{"compound": "CdPSe3", "space_group": "R-3", "method": "PET-OMAD-S+D3(BJ) (machine-learned potential)", "formation energy from the elements [eV/atom]": -0.26}
{"compound": "BaCP2", "space_group": "R-3m", "method": "LDA", "remark": "doubtful: it includes the strain energy of another functional's geometry", "formation energy from the elements [eV/atom]": 0.01}